DFT results

* Au₃Li [I4/mmm, #139]: DFT (r2SCAN) net spin moment 0.0 μB/atom
* AlOsTa [P4/nmm, #129]: DFT (r2SCAN) net spin moment 0.0 μB/atom
* CuGeLi [P4/nmm, #129]: r2SCAN+rVV10 net spin moment 0.0 μB/atom
* ZnAlSbTe [Cc]: r2SCAN+rVV10 net spin moment 0.0 μB/atom
* FISn [Pmn2₁, #31]: r2SCAN+rVV10 net spin moment 0.0 μB/atom
* Al₂NiPt [Fm-3m, #225]: DFT (r2SCAN) net spin moment 0.0 μB/atom
* Bi₂NaPd₂Y [P6₃/mmc, #194]: DFT-PBEsol net spin moment 0.0 μB/atom
* TiSnO4 [Pc]: DFT (r2SCAN) net spin moment 0.0 μB/atom
* Cu3Au-type MgPt₃: DFT-PBE net spin moment 0.0 μB/atom
* P₂Se₆Zn₂ [R-3, #148]: r2SCAN+rVV10 net spin moment 0.0 μB/atom
* LaO₄P [P6₂22, #180]: DFT (r2SCAN) net spin moment 0.0 μB/atom
* Ac₂AlLuO₆ [Fm-3m, #225]: DFT (r2SCAN) net spin moment 0.0 μB/atom
* O₃PbTe [P2₁/c, #14]: rev-vdW-DF2 net spin moment 0.0 μB/atom
* MnPt₂ [Immm, #71]: DFT-PBE net spin moment 0.0 μB/atom
* hawleyite (CdS): DFT (r2SCAN) net spin moment 0.0 μB/atom
* LiCaAlH6 [P312]: DFT (r2SCAN) net spin moment 0.0 μB/atom
* As₃Cu [Im-3m, #229]: DFT (r2SCAN) net spin moment 0.0 μB/atom
* Ni₄Pb₃TlZr₄ [P-43m, #215]: DFT-PBEsol net spin moment 0.0 μB/atom
* O₆SnZr₂ [P312, #149]: DFT (r2SCAN) net spin moment 0.0 μB/atom
* AgCu₂Se₂ [P-42₁m, #113]: DFT (r2SCAN) net spin moment 0.0 μB/atom
* AuCs₂I₆Sc [Fm-3m, #225]: r2SCAN+rVV10 net spin moment 0.0 μB/atom
* alpha-cristobalite SiO2 [P41212]: DFT (r2SCAN) net spin moment 0.0 μB/atom
* Al₂Cu₄Pd [C2/m, #12]: DFT (r2SCAN) net spin moment 0.0 μB/atom
* Al₅GeSb₄ [I-4, #82]: r2SCAN+rVV10 net spin moment 0.0 μB/atom
* Sc2GaO3(BO3) [C2/m]: DFT-PBEsol net spin moment 0.0 μB/atom
* ClInSeSn [Pmn2₁, #31]: optB86b-vdW net spin moment 0.0 μB/atom
* Na3InP2 [P21/c]: DFT (r2SCAN) net spin moment 0.0 μB/atom
* NiPaSn [Pnma, #62]: DFT (r2SCAN) net spin moment 0.0 μB/atom
* InMgPd [F-43m, #216]: DFT-PBEsol net spin moment 0.0 μB/atom
* Cl₆GeMgRb₂ [P2₁, #4]: r2SCAN+rVV10 net spin moment 0.0 μB/atom
* As₂Zn [P2₁/c, #14]: hybrid DFT (HSE06) net spin moment 0.0 μB/atom
* BiHfHg [P4/nmm, #129]: DFT (r2SCAN) net spin moment 0.0 μB/atom